Calculated properties

HSE06 gives LaSbSiO6 (P6322) a formation energy of -2.6 eV/atom. rev-vdW-DF2 predicts that BiAsSe₂S (#160) has a formation energy of -0.2 eV/atom. r2SCAN+rVV10 predicts that TeSe (#12) has a formation energy of 0.1 eV/atom. r2SCAN gives CaAl₃SiCON₃ (#160) a formation energy of -1.6 eV/atom. HSEsol gives Ga₃P₄H₃ (#36) a formation energy of -0.3 eV/atom. r2SCAN+rVV10 predicts that Sc₁₅Os₅C₁₉ (#10) has a formation energy of -0.6 eV/atom. r2SCAN gives Ti₃Sn₂O₈ (#166) a formation energy of -2.7 eV/atom. HSE06 gives LaYBeSiO₆ (#129) a formation energy of -3.1 eV/atom. r2SCAN predicts that ScMgAl₆ (#225) has a formation energy of -0.2 eV/atom. optB86b-vdW gives LaBi₂Te₄I (#156) a formation energy of -0.7 eV/atom. B3LYP predicts that Cu₃TaSe₄ (#215) has a formation energy of -0.7 eV/atom. r2SCAN predicts that LiHfCdB₃ (#164) has a formation energy of -0.6 eV/atom. r2SCAN+rVV10 predicts that InGe₂As (#31) has a formation energy of -0.1 eV/atom. r2SCAN predicts that CaNbN2 (R-3m) has a formation energy of -1.4 eV/atom. r2SCAN predicts that UCoC2 (P4/nmm) has a formation energy of -0.2 eV/atom. r2SCAN+rVV10 predicts that Zn3Sn2P4Te (I-4m2) has a formation energy of -0.3 eV/atom.